Computed values

[DFT-r2SCAN] HfZrO4 [P21], Ag on Zr's site, an ordered alloy (remark: the spin is unsure): μ_Ag in the PAW sphere at defect charge state q = -2 = 0.47 μ_B